Calculated properties

We ran rev-vdW-DF2 on surface decomposition of SiHF$_{3}$* to SiHF$_{2}$* + F* on the Si termination of Mo$_{5}$Si$_{3}$(110) and found that its d$_{TS}$(Si-F), breaking bond is 1.77 angstrom, its magnitude of the imaginary vibrational wavenumber at the saddle point, slab kept rigid is 56 1/cm, its net charge on the adsorbate at the saddle point (Bader partitioning) is -0.35 e and its ΔZPE‡ (forward) is -0.03 eV.

When the reaction SiF4* → SiF3* + F* on Si-terminated tetragonal WSi2(112) precovered with 14.5 Si per nm² (1.24 nm² cell) is calculated with rev-vdW-DF2 (remark: the barrier may be far too high, as the path may not begin at the reactant's lowest pose; the search may have missed a lower arrangement of the layer; DFT didn't follow the whole path), the d$_{TS}$(Si-F), breaking bond is 1.84 angstrom, the magnitude of the imaginary vibrational wavenumber at the saddle point, slab kept rigid is 62 1/cm, the net charge on the adsorbate at the saddle point (Bader partitioning) is -0.60 e and the ΔZPE‡ (forward) is -0.04 eV.